As_Ga defect near the Al2O3/In0.5Ga0.5As(001) interface with cation termination, 0.6 Å from interface 1 toward the In0.5Ga0.5As bulk, top cation-terminated (001) In0.5Ga0.5As/Al2O3 boundary, bonds to 2 As + 2 O by TASK (remark: one site in one model; one charge is only metastable; not converged with the cell's size; the same calculation in HSE06 missed its lab check) => energy of the +2/0 transition level relative to the valence-band edge of In0.5Ga0.5As -0.02 eV, energy of the +1/0 transition level relative to the valence-band edge of In0.5Ga0.5As -0.37 eV, energy of the 0/-1 transition level relative to the valence-band edge of In0.5Ga0.5As 1.77 eV, energy of the 0/-2 transition level relative to the valence-band edge of In0.5Ga0.5As 1.70 eV